| crystal | symmetry | case | method | remark | result |
|---|---|---|---|---|---|
| AlInAs2 | R3m | - | PBE | - | calculated band gap 0.38 eV |
| NaRbH2O2 | Pm | - | RPBE | - | volume 18.9 Å³ per atom |
| SnSiCS | - | sheet, bilayer, 0° twist, Sn atop S | HSE03 | doubtful: the run may have ended in a false, metastable or unconverged electronic or spin state | ionization energy 3.46 eV |
| Li2SrTaNbO7 | I4mm | 1 + 1 superlattice | MACE-MPA-0+D3(BJ) (machine-learned potential) | - | elastic Debye temperature 519.3 K |